Calculations on BeCZr (P6̄m2) with r²SCAN yield a phonon-limited resistivity at 300 K of 9.3 μΩ cm.
With r²SCAN, we obtain for Ca₃F₁₆Li₈Mg (P4mm) a harmonic heat capacity per volume at 298 K by r2SCAN of 3.34 MJ/(m³·K).